We ran r²SCAN ΔSCF on r²SCAN+rVV10 geometries on a Cl atom (in Cl3HSW; bonded to W; accepting 2 H bonds from O; one of 3 alike) of the adsorbed product of the step O-WCl4* + H2S → O-WCl3(SH)* + HCl (earlier: WCl5 binds at O-H and loses Cl as HCl) on (101)-oriented α-cristobalite SiO2 with a single-silanol surface concentration of 4.9 × 10¹⁴ cm⁻² (coverage = 0.61/nm2) (remark: its lab check passed, but had no case like this; the product may have lower forms) and found that its core-level Cl 2p3/2 binding energy (from the vacuum level of the adsorbate-free surface, calibrated to one measured line) is 205.16 eV.
When the reaction Co* + Cl* + Hhfac(g) → Co(hfac)* + HCl(g) at the added Co atom (originally bonded to 4 Cl) on CoCl2(10-14) with one added CoCl2 unit (1.49 nm² cell) is calculated with r²SCAN+rVV10 (remark: not checked against measurements), the reaction energy of the ligand's uptake is -0.72 eV.
When a Pca2_1 ZrO2 (011) slab in vacuum (8 cation layers) (polarization axis c, -1.5% applied biaxial strain, adsorbate-free) is calculated with HSE06 on r²SCAN+rVV10 geometries (remark: not checked against measurements; it may have no barrier to the lower form; only metastable), the vacuum level at the polarization's positive face minus that at its negative face is -1.95 eV.
We ran r²SCAN+rVV10 on the band of the umbrella of SiH3 bonded to Ge (mixed with the umbrella of SiH3 bonded to Si; one mode per cell) at the reacting site after the step Si2H6(g) → SiH3* + SiH3* (at two bonded surface atoms (bare Si and bare Ge)) on otherwise H-saturated Si(110) surface (1.3 nm² supercell) (remark: the product may have lower forms) and found that its share of the named motion in the band is 61 %.
When the reaction H2(g) + Cl* → H* + HCl(g) (exchange with a surface group; the molecule's H atom bonds to the surface group's Cl atom, and the rest of the molecule stays on the surface) at a surface Al atom on otherwise clean AlAs(110) (a neighbouring As bears H, 1.36 nm² cell) is calculated with r²SCAN+rVV10 (remark: the saddle covers only part of the step), the Bader charge of the reacting Al atom at the transition state is 2.02 e and the Bader charge of the reacting Cl atom at the transition state is -0.86 e.
When CHOH adsorbed on Al-terminated D023-ZrAl3(110) is calculated with optB88-vdW//rev-vdW-DF2 (remark: the same calculation in rev-vdW-DF2 missed its lab check), the formation energy (against CH4(g), H2O(g) and H2(g)) is 1.53 eV.
We ran r²SCAN ΔSCF on an O atom (neighbours Zn at 1.86 Å (which has 3 O), Ga at 1.90 Å (4 O), Ga at 1.90 Å (4 O); 3.92 Å from the defect) at an O vacancy (charge +2; the missing O was bonded to 2 Ga and 1 Zn; nearest metals Ga at 2.0 Å, Ga at 2.3 Å, Zn at 2.5 Å, Ga at 3.1 Å and Ga at 3.4 Å) in amorphous Ga-Zn oxide (Ga:Zn = 2:1) (remark: not checked against measurements; a learned potential made the glass; includes a lasting rearrangement of the glass; without the cell's charged background, about 0.2 eV higher per unit of positive charge) and found that its core-level O 1s binding-energy shift (relative to its element's mean in the defect-free film) is 0.64 eV.
We ran harmonic transition-state theory on r²SCAN+rVV10//rev-vdW-DF2 on SiI3N(C(CH3)(NCH3))(CH3)* → SiI2N(C(CH3)(NCH3))(CH3)* + I* over NiSi(010), Ni/Si termination, axes b < a < c (remark: the same calculation in rev-vdW-DF2 missed its lab check on barriers; a lower, chelated state may have been missed) and found that its log10 of the forward rate constant in s⁻¹ (200 °C) is 10.2, its log10 of the forward rate constant in s⁻¹ (300 °C) is 10.7 and its log10 of the forward rate constant in s⁻¹ (400 °C) is 11.1.
We ran RPBE//rev-vdW-DF2 on Rh(cyclo[CCHCHCHCH])(C2H4)2 on Rh(100) (remark: the same calculation in rev-vdW-DF2 missed its lab check; an adsorbate's ring lies on the surface, and has nearly left its metal) and found that its formation energy (against Rh(s), CH4(g) and H2(g)) is 10.34 eV.
We ran r²SCAN on cleavage through a sheet of Ge on Al sites in the (10-10) plane of AlN [P63mc] (wurtzite structure, 1.62 Ge per nm² or 1 per 4 primitive cells of the plane, neutral cell, cut between atomic planes 1.79 Å apart, with Al and N outermost on both sides) and found that its rigid separation energy (at a rigid opening of 0.25 Å) is 0.510 J/m², its rigid separation energy (at a rigid opening of 0.45 Å) is 1.252 J/m², its rigid separation energy (at a rigid opening of 0.65 Å) is 2.021 J/m², its rigid separation energy (at a rigid opening of 0.9 Å) is 2.878 J/m², its rigid separation energy (at a rigid opening of 1.4 Å) is 4.074 J/m² and its rigid separation energy (at a rigid opening of 2.2 Å) is 4.895 J/m².
We ran r²SCAN-D4/SMD//B3LYP-D4 with no outer waters on the aqueous equilibrium [Hf(OH)4(H2O)2] + C8H6O4 ⇌ [Hf(C8H4O4)(OH)2(H2O)3] + H2O (ligand, in any protonation state: phthalate) (remark: not checked against measurements, and ωB97M-V/SMD's mean absolute error on binding constants is 9.3 log units) and found that its log10 of the equilibrium constant at 25 °C is 7.7.
When vacancy-assisted iridium migration in molybdenum phosphide [#187] (P-substitutional, in a pair with V_P, rich limits at Δμi = 0 or zero vacancy formation energy, whichever is reached first, without other compounds) is calculated with PBEsol on r²SCAN geometries (remark: the same calculation in r2SCAN missed its lab check; an upper bound; diffusion in real samples may be far faster), the activation energy of diffusion with equilibrium vacancies (Mo-rich) is 3.10 eV and the activation energy of diffusion with equilibrium vacancies (P-rich) is 4.63 eV.